rev-vdW-DF2 run on CH3C(CH)NCHCHNC(CH3)CH3 adsorbed on the Al/Ni termination of NiAl(110) (remark: this method missed its lab check) finished: ΔE_f (vs. CH4(g), NH3(g), H2(g)) = 8.10 eV
r2SCAN+rVV10 run on Re on Zr's site in free-standing monolayer ZrNCl (β) (remark: such values missed their lab check) finished: ε(+2/+1) − E_v = 0.37 eV, E_c − ε(+2/+1) = 1.82 eV, ε(+2/+1) vs. vacuum = -6.57 eV
r2SCAN+rVV10 run on In/Ta co-substituted Pca2₁ ZrO2 (In on 12.5% of cation sites, Ta on 12.5% of cation sites), zero stress, single Zr24In4Ta4O64 SQS, single domain, axis 1 ∥ long axis, axis 3 ∥ P (fluorite reference) finished: frozen-ion piezoelectric stress coefficient e33 = 0.63 C/m2, internal-relaxation part of the piezoelectric stress coefficient e33 = -2.47 C/m2, clamped-ion elastic modulus C33 = 424 GPa
transition-state theory on HSE06-D3(BJ)//r2SCAN+rVV10 run on methylated amorphous SiO2 with 2.8 Si-CH3/nm² and 1.4 OH/nm² (model of SiOCH), reaction O-H* + Ru(tmm)(CO)3 → O-Ru(CO)3(tmm·H)* (Ru(tmm)(CO)3 = tricarbonyl(trimethylenemethane)ruthenium) at a full inhibitor layer of octylphosphonic acid (bound by OctPO3H2 + OH* → PC8H18O3* + H2O; 0.7 per nm²), lateral cell area 1.45 nm², under 10 Pa of gas (remark: not checked against measurements; one patch of a glass that a learned potential made; the product can fall back, so it assumes a further step that takes 1 s; the slab may have a lower form; with estimated vibrations) finished: log10(net TOF / s⁻¹) at 150 °C, without competing reactions = -27.0, log10(net TOF / s⁻¹) at 250 °C, without competing reactions = -24.5, log10(net TOF / s⁻¹) at 350 °C, without competing reactions = -22.8
PBE0-D3(BJ) run on gas-phase reaction Sn(hmds)2 + HF → SnF(hmds) + SiMe3(NHSiMe3), hmds: bis(trimethylsilyl)amido (remark: not checked against measurements; the reactants first form a complex; the barrier from the reactants' complex may be much higher) finished: ΔH‡ (298 K), one step, relative to separated reactants = -34.7 kJ mol⁻¹, entropy of the transition state relative to the separated reactants at 298 K and 1 bar, single step = -146 J/(mol K)
transition-state theory on ωB97M-V//PBE0-D3(BJ) run on gas-phase reaction Ti(NMe2)4 + H2O → Ti(NMe2)3(OH) + HNMe2 (remark: not checked against measurements; the barrier from the reactants' complex may be much higher) finished: common logarithm of the pseudo-unimolecular rate constant in s⁻¹ at 200 °C with the co-reactant at 100 Pa = 1.0, common logarithm of the pseudo-unimolecular rate constant in s⁻¹ at 300 °C with the co-reactant at 100 Pa = 1.2, common logarithm of the pseudo-unimolecular rate constant in s⁻¹ at 400 °C with the co-reactant at 100 Pa = 1.4
r2SCAN meta-GGA run on amorphous InGaO_x (In/Ga = 1/1), O atom (bonded to 2 In and 1 Ga at 1.83 to 2.12 Å) (the higher in coupling of 2 such), quenched structure 4, no defects (remark: such values missed their lab check; a learned potential made the glass) finished: ¹⁷O C_Q = 4.91 MHz, EFG asymmetry parameter η = 0.40
ωB97M-V//r2SCAN+rVV10 run on H-covered Si0.5Ge0.5(001)-2×1, strained to the lattice of Si (−2.0%), reaction PH3(g) + H* → PH2* + H2(g) (exchange with a surface group; the two bonds swap partners) at a surface Si atom, 2.36 nm² cell (remark: not checked against measurements; one random arrangement of the alloy) finished: adsorption energy prior to reaction, negative for binding = -0.29 eV, reaction energy from separated reactants to separated products = -0.21 eV, reaction energy excluding product desorption (separated reactants to adsorbed products) = -0.26 eV, desorption energy of the gas-phase product = 0.05 eV
rev-vdW-DF2 with HSE06 band edges run on rutile titanium dioxide (#136), molybdenum interstitial defect, using elemental reference phases for the atomic chemical potentials (remark: a lower state may be missing; an unsure finite-size correction; not checked against measurements) finished: midgap formation energy = -3.13 eV, most stable charge state with the Fermi level at midgap = 6 e
DFT (PBEsol) run on Si-substituted rutile TiO2 (1 Si_Ti per 8-f.u. cell), epitaxial (001) film, 0% in-plane biaxial strain, C2/m symmetry (remark: not checked against measurements) finished: lowest optical phonon frequency ω(Γ) for the 24-atom cell with no LO-TO correction = 72 cm-1, highest Γ-point optical phonon frequency (24-atom cell, without LO-TO splitting) = 812 cm-1
DFT-LDA run on Sc/Nb co-substituted Pca2₁ HfO2 (Sc on 3.12% of cation sites, Nb on 3.12% of cation sites), zero stress, one Hf30ScNbO64 special quasirandom structure (SQS) (remark: not checked against measurements) finished: theoretical band-gap energy (counting any defect levels) = 3.1 eV
rev-vdW-DF2 run on CHCH2CCCHCHC on the (211) surface of iridium (remark: this method missed its lab check) finished: E_f (vs. CH4(g), H2(g)) = 6.13 eV
r2SCAN-D4//ωB97X-D3(BJ) run on gaseous GeMe2(tBu), name: (tert-butyl)dimethylgermanium (remark: not checked against measurements) finished: first vertical ionization energy = 7.08 eV, AIE = 6.19 eV, EA (vertical) = 0.55 eV, adiabatic electron affinity EA_ad = 1.25 eV, first VDE of the corresponding monoanion = 1.71 eV
ωB97M(2)//PBE0-D3(BJ) run on gas-phase reaction ZnCl(NHtBu) → ZnCl + NHtBu (remark: not checked against measurements) finished: enthalpy of bond dissociation at 298 K = 327.1 kJ mol⁻¹
ωB97M-V/C-PCM//B3LYP-D4 run on Si–N bond cleavage by HF at Si(NH2)2-NH in the Si(NH2)2NH(SiH2NH) ring (silicon nitride cluster model) in aqueous solution, with 3 extra explicit water molecules and 1 M etchant, via an associative route (remark: this method missed its lab check; probably overstates the barrier, as another protonated group would leave first; ωB97M-V's Si-N barriers are far below those from measured etch rates) finished: Gibbs free energy barrier at 25 °C (largest rise from the reactants or any preceding minimum) = 21.0 kJ mol⁻¹, log10 of the reaction rate per bond in 1/s from the Eyring equation at 25 °C with 1 M etchant = 9.1
r2SCAN meta-GGA run on S substituting for Si at the coherent interface of C54 TiSi2(001) with O-terminated α-quartz SiO2(0001), substituting for Si 1.3 Å from the interface plane, one solute atom per 0.59 nm², matched at 1:1 surface cells, rotated by 0.1°, SiO2 strained by -2.9% and -3.4%, with a the shortest axis and c the longest (remark: not checked against measurements; an idealized interface, with no sites tried inside the SiO2) finished: solute segregation energy, referenced to a substitutional site in bulk TiSi2 (negative values favour segregation) = -0.36 eV
r2SCAN meta-GGA run on amorphous In-Ga-Zn-O (In:Ga:Zn = 3:1:1), In atom (bonded to 5 O; 3.25 Å from the defect) at interstitial H (charge -1; as H on metal; nearest metals In at 1.8 Å, Ga at 1.9 Å, In at 2.8 Å, In at 3.0 Å and In at 3.2 Å) (remark: not checked against measurements; a learned potential made the glass; usually not the lowest form at this charge; without the cell's charged background, about 0.2 eV higher per unit of positive charge; with the core hole its sign may differ) finished: initial-state In 1s core-level binding energy shift relative to the In average in the defect-free film = -0.24 eV, change in the atom's initial-state In 1s binding energy on introducing the defect = 0.01 eV
DD-r2SCAN run on m-zirconia, cadmium dopant on a zirconium site, global-minimum configuration found for each charge state (remark: not checked against measurements) finished: relaxation volume in charge state -2 with the Fermi level at the valence band maximum = 8.3 Å^3, ΔV_rel (q = -2, E_F = E_C) = 7.7 Å^3, strain derivative of the defect formation energy, dE_f/dε, for biaxial tension in the (001) plane, q = -2, E_F at the VBM = -189 meV/%, dE_f/dε (uniaxial stress ∥ [100], tensile ε > 0, q = -2, E_F = E_VBM) = -113 meV/%
r2SCAN meta-GGA run on molybdenum disilicide (#139), C11b phase, under uniaxial compressive stress along [110] finished: Young's modulus E in the linear elastic regime = 450 GPa
BEEF-vdW on rev-vdW-DF2 geometries run on uncoated Cu2O(111) substrate, ordered monolayer of the alcohol C8H18O (R-OH → RO* + H*, R = octyl, H* on a surface anion) (remark: not checked against measurements; a non-stoichiometric surface may be more stable; a small difference, which magnifies errors; at one density or more, not every molecule is bonded to the surface; at one density or more, protons moved, so the layer isn't quite the equation's product; at one density or more, includes a rearrangement of the surface) finished: reaction energy per additional molecule as coverage goes from 3.23 to 4.84 nm⁻² (negative if favourable) = -1.0 eV
ωB97M-V//ωB97X-D3(BJ) run on gaseous RuO(OH)2, name: dihydroxooxoruthenium (remark: a ground state's spin is unsure) finished: O 2p character of the orbital vacated on vertical ionization = 51 %, Ru 4d character of the orbital vacated on vertical ionization = 46 %, r.m.s. radius of the orbital that loses an electron on vertical ionisation = 1.3 angstrom
rev-vdW-DF2//r2SCAN+rVV10 run on clean (100) surface of TiN, reaction [C4H7O]* + Ru(PhEt)(Et-chd) → [C4H7O]Ru(PhEt)* + Et-chd (Ru(PhEt)(Et-chd) = (1-ethyl-1,4-cyclohexadiene)(ethylbenzene)ruthenium) at a full inhibitor layer of butanal (bound by butanal → C4H7O* + ½ H2; 5.6 per nm²), less one molecule per cell,, 1.78 nm² of surface per supercell (remark: not checked against measurements; from a constrained structure, not a true saddle; the true top may be higher) finished: energy of the transition state with respect to the separated reactants = 2.49 eV, activation energy from the adsorbed state = 3.07 eV
HSE06 on r2SCAN geometries run on amorphous In-Ga-Zn-O (In:Ga:Zn = 5:1:3), O atom (bonded to 1 Ga and 2 Zn; 1.67 Å from the defect) at interstitial H (charge -1; as a hydroxyl; nearest metals Zn at 2.4 Å, In at 2.6 Å, Zn at 2.6 Å, In at 2.7 Å and Zn at 2.9 Å) (remark: such values missed their lab check; a learned potential made the glass; it may ionize in a larger cell; metals trap two of the electrons, and in HSE06 such forms are almost never as stable as charge +1; includes a lasting rearrangement of the glass) finished: ¹⁷O C_Q = 3.90 MHz
PBE0-D3(BJ)//ωB97X-D3(BJ) run on the gas-phase dissociative ionization e⁻ + ZnCl(NEt2) → ZnCl + NEt2⁺ (rearranged) + 2 e⁻ (remark: not checked against measurements) finished: thermochemical reaction threshold ΔE(0 K) = 7.98 eV
scalar-relativistic ωB97M-V run on Cr + Kr system (two neutral atoms in free space), lowest-energy state found, with respect to the isolated atoms (remark: not checked against measurements) finished: pair interaction energy at an interatomic distance of 2 Å = 2.544 eV, pair interaction energy at an interatomic distance of 2.2 Å = 1.317 eV, pair interaction energy at an interatomic distance of 2.4 Å = 0.673 eV, pair interaction energy at an interatomic distance of 2.6 Å = 0.374 eV, pair interaction energy at an interatomic distance of 2.8 Å = 0.227 eV, pair interaction energy at an interatomic distance of 3 Å = 0.149 eV
B2GP-PLYP-D3(BJ)//ωB97X-D3(BJ) run on gas-phase dissociative ionization e⁻ + ZrCpMe → ZrCp + CH3⁺ + 2 e⁻ (remark: not checked against measurements; a ground state's spin is unsure) finished: thermochemical reaction threshold ΔE(0 K) = 12.93 eV
r2SCAN+rVV10 run on hydroxyl-terminated α-Al2O3(0001) (15.3 μ-OH/nm²), band of the antisymmetric Si-C stretch of CH3 bonded to Si (mixed with the rock of CH3 bonded to Si; 2 modes per cell) at the reacting site after the step O-H* + SiMe3Cl → O-SiMe3* + HCl, computational cell 1.4 nm² in area (remark: not checked against measurements; the product may have lower forms) finished: surface-normal component of the infrared intensity per cell = 0.2 km/mol
HSE06 on r2SCAN geometries run on amorphous InGaZnO4 (cooled at 3 K/ps), Ga atom (bonded to 4 O; 3.23 Å from the defect) at interstitial H (charge +1; as a hydroxyl; nearest metals Zn at 2.6 Å, Ga at 2.6 Å, Zn at 2.7 Å, In at 2.8 Å and In at 3.2 Å) (remark: such values missed their lab check; a learned potential made the glass; includes a lasting rearrangement of the glass) finished: NQCC C_Q for Ga-71 = 21.3 MHz
DD-PBE0 on HSE06 geometries run on monoclinic hafnium oxide (#14), fluorine–fluorine complex (F_O–F_O), charge -1, spin 1/2, on the O site with 3 Hf at a mean 2.08 Å and the O site with 3 Hf at a mean 2.08 Å, about C1 symmetry, nucleus: Hf with 6 O at 2.03 to 2.39 Å and 1 F at 2.33 Å, 3.56 Å from the atom with the most spin (remark: hardly checked against measurements for such a metal; the orbital term is left out, and may be large; the isotropic part lacks core polarization) finished: A_iso(¹⁷⁷Hf) = -33.0 MHz, dipolar ¹⁷⁷Hf hyperfine coupling constant T (A∥ = a_iso + 2T) = -1.36 MHz
G₀W₀@r2SCAN + r2SCAN+rVV10 relaxation energies run on zinc blende indium phosphide (#216), platinum dopant on an indium site (remark: spin-orbit coupling matters here, and is left out; less sure for a partly filled d or f shell; a charge may not be stable; not converged with the cell's size; not checked against measurements) finished: ε(-1/-2) − E_v = 1.41 eV
DLPNO-CCSD(T)/CBS//B3LYP-D4 plus ωB97M-V/SMD solvation run on reaction of HOCl with Si(OH)3(SiH3) in water to give HCl and Si(OH)3(OSiH3), 1 M in pure H2O, no dissociation, no explicit solvent waters (remark: checked against only a few measurements) finished: ΔG_rxn at 25 °C = -467.3 kJ mol⁻¹
DFT (PBEsol) run on wurtzite AlN with Sc on 41.7% of the cation sites, with the dopants filling whole columns along c, stress-free, Al28Sc20N48 cell, uniform polarization reversal through the layered hexagonal structure (remark: not checked against measurements) finished: ferroelectric switching barrier = 39.5 meV per formula unit, reaction energy of polarization switching, E_final − E_initial, without dopant rearrangement = -0.1 meV per formula unit